tetragonal Zr3In2Al in P4/mmm, (110) surface plane, 8.7 Å film by r2SCAN+SOC (remark: doubtful: it includes the strain energy of another functional's geometry) => surface energy σ 1.42 J/m^2